Computed values

Q: What does r²SCAN give for RhGe on CdTe(110)?
A: The interface energy is 1.02 J/m².

Q: What does r2SCAN+rVV10 with HSE06 band edges give for the I41/a CaZnF4(101)/P-3m1 BaMg2Bi2(10-11) interface?
A: The valence offset (film less substrate) is -6.45 eV and the conduction offset (film less substrate) is 0.807 eV.

Q: What does r2SCAN+rVV10 with HSE06 band edges give for Cmcm Ta3N5(110) covered by P6/mmm ZrB2(11-20) (remark: this method failed a lab check: a barrier's change between two metals on one substrate)?
A: The electron barrier is 0.515 eV and the hole barrier is 1.72 eV.

Q: What does r2SCAN+rVV10 with HSE06 band edges give for Fd-3m La2Hf2O7(110) covered by P63/mmc Mg(0001) (remark: this method failed a lab check: a barrier's change between two metals on one substrate)?
A: The electron barrier is 1.20 eV and the hole barrier is 4.70 eV.

Task: estimate the r2SCAN+rVV10 result for I41/amd Sn(110) on Pm-3m Ni3Si(111).
Answer: work of separation 2.60 J/m², shortest distance across 2.43 Å and contact potential -0.682 eV

Q: What does r2SCAN+rVV10 with HSE06 band edges give for Re(0001) on Li3PO4(110) (lithiophosphate structure)?
A: The electron barrier is 4.33 eV.

Q: What does r2SCAN+rVV10 with HSE06 band edges give for a vertical MgAl2Se4/In2Se3-tet heterostructure of monolayers (remark: this method failed a lab check: barrier for holes)?
A: The hole barrier from the lower sheet into the upper is -0.120 eV.

Q: What does r2SCAN+rVV10 give for R-3m PtCoO2(0001) on C2/m In2Ge2O7(010) (remark: this method failed a lab check: work of separation)?
A: The work of separation is 2.73 J/m².

Q: What does r2SCAN+rVV10 give for the VN(100)/single-layer PbI2 junction?
A: The unrelaxed work of separation is 0.308 J/m², the spacing is 3.35 Å, the work function of the contact is 3.79 eV and the change of vacuum level on adding the sheet is 0.0224 eV.

Task: estimate the r2SCAN+rVV10 with HSE06 band edges result for P-3m1 PtSe2(0001) on Pnma YScO3(110) (remark: this method failed a lab check: a barrier's change between two metals on one substrate).
Answer: electron barrier 5.01 eV and hole barrier 1.29 eV

Q: What does r2SCAN+rVV10 give for P63/mmc Ta2AlC(0001) on I-4 ZnGa2Se4(100) (remark: this method failed a lab check: work of separation)?
A: The work of separation is 2.28 J/m².

Task: estimate the a dielectric-dependent hybrid + SOC result for K0.5Ag0.5NbO3/LaAlO3 on NdGaO3(001) (remark: this method failed a lab check: barrier for electrons).
Answer: electron barrier from the first layer into the second 2.39 eV

Q: What does r2SCAN+rVV10 with HSE06 band edges give for the F-43m ZnS(110)/P-4m2 Si3Ge(112) [diamond structure (110)] interface?
A: The valence offset (film less substrate) is -1.89 eV and the conduction offset (film less substrate) is 0.692 eV.

Q: What does HSE06 + SOC give for ZnS0.375Se0.3125Te0.3125/Hg0.125Zn0.875S0.875Se0.125 on GaAs(001)?
A: The electron barrier from the first layer into the second is -0.310 eV, the hole barrier from the first layer into the second is 0.634 eV, the calculated first layer's gap is 2.06 eV and the calculated second layer's gap is 2.39 eV.

Task: estimate the r2SCAN+rVV10 with HSE06 band edges result for the I4/mcm Ba3SiO5(112)/Pca21 ZrO2(110) interface, lattice match 2.
Answer: valence offset (film less substrate) 1.76 eV and conduction offset (film less substrate) 1.19 eV

Q: What does r2SCAN+rVV10 with HSE06 band edges give for the Fm-3m BaS(100)/I41/a CaWO4(001) interface?
A: The valence offset (film less substrate) is 3.11 eV and the conduction offset (film less substrate) is 0.595 eV.